Simulation summary

cubic SiC in F4̄3m, He interstitial at a (110) APB, after shear displacement parallel to the boundary plane, starting from the ideal structure, defect charge q = 0
functional: DFT (r2SCAN)
remark: not checked against measurements
segregation energy for the most stable site in the planar fault, with negative values meaning binding: -0.324 eV

cubic Ru in Fm3̄m, rhenium on a ruthenium site at a coherent twin boundary (CTB) on (111)
functional: PBEsol on r2SCAN geometries
remark: not checked against measurements
segregation energy at the site closest to the fault plane (negative = bound): -0.072 eV